Computed values

Compound & Case & Functional & Remark & ΔE_seg from the slab center, negative if favorable [eV per Sm] \\
\hline
a free-standing (001) film of 6 cation layers cut from monoclinic (P21/c) HfO2 & 2×1 cell, bare, doped with 2 Sm for Hf and 1 O vacancy per 53 Å² cell, dopants in the outermost cation layer & r²SCAN+rVV10 & this method missed its lab check; includes a lasting rearrangement of the host; the doped film is only metastable with the dopants in the middle & -1.402 \\